| formula | system | functional | remark | IR intensity per cell with the field normal to the surface [km/mol] |
|---|---|---|---|---|
| α-cristobalite SiO₂(101) surface with 4.9 single silanol groups per nm² | band of the Si-H stretch of SiH2 bonded to two O (2 modes per cell) at the reacting site after the step O-SiH3* + H2O → O-SiH2(OH)* + H2 (earlier: SiH3(NiPr2) binds at O-H and loses NiPr2 as HNiPr2), 1.6 nm² surface cell | r2SCAN+rVV10 | not checked against measurements; the product may have lower forms | 40 |
| Si(111) slab with a single H atom adsorbed on every top-layer atom | band of the Hf-N stretch of N bonded to two C and Hf (mixed with the rock of CH3 bonded to C; skeletal bend at N bonded to two C and Hf; 2 modes per cell) at the reacting site after the step Si-H* + Hf(NEtMe)4 → Si-Hf(NEtMe)3* + HNEtMe, 1.2 nm² surface cell | rev-vdW-DF2 | not checked against measurements; the product may have lower forms | 0.0 |